Mg31Zn8RuO40 [P4/mmm] | DFT-HSE06 | calculated VBM–CBM gap 2.62 eV
alpha-Li3BN2, neutral B vacancy | DFT-r2SCAN | change in net magnetic moment per vacancy 1 Bohr magnetons
Pt4Si (010) surface [Cmmm] | DFT (LDA) | surface energy γ 1.96 J m-2
LuBiO3 [R3c] | r2SCANh | calculated smallest valence-to-conduction band separation at the same k-point 4.48 eV | calculated E_gap with SO coupling 3.85 eV | calculated density 9.34 g cm⁻³ | energy above the lowest-energy combination of other phases 46 meV per atom
Hg4Ti6Ta4O25 [P2] | r2SCAN+U | shear modulus μ 50 GPa | modulus of elasticity in tension 128 GPa
BaLu2Te4 [Pnma] | DFT-HSE06 | calculated VBM–CBM gap 1.33 eV
Ca15Eu(O2)16 [Amm2] | DFT-r2SCAN | ΔH_f -2.08 eV/atom
Y3AlThGe3O14 [R-3m] | DFT-HSE06 | calculated smallest valence-to-conduction band separation at the same k-point 5.61 eV | calculated E_gap with SO coupling 5.33 eV
Ta4PtZn2 [Cmmm], (131) surface | DFT-r2SCAN | surface energy γ 2.47 J m-2
Pt8Pb (301) surface [I4/mmm] | DFT-r2SCAN | surface energy γ 1.32 J m-2
Pb3Ru4O13 [Pmma] | DFT-HSE06 | calculated VBM–CBM gap 0.05 eV
Ir2MnGa [Fm-3m] | DFT-r2SCAN | largest local moment 3.74 Bohr magnetons | spontaneous magnetization 0.00 T | magnitude of the spin polarization at the Fermi level 0.00 % | ferromagnetic stabilization energy relative to the lowest competing magnetic order -40 meV per magnetic atom
LiThAl44Si14 [P4/m] | DFT-r2SCAN | V/N 15.8 Å³/atom
wurtzite-derived ZnTiN2 | r2SCAN+rVV10 | magnetization M 0.00 μB/atom
CaB3N4H [P21/c] | DFT-r2SCAN | ΔH_f -1.20 eV/atom
In16Ga15Si2P31 [Pm] | r2SCANh | calculated E_gap with SO coupling 0.79 eV | energy above the lowest-energy combination of other phases 52 meV per atom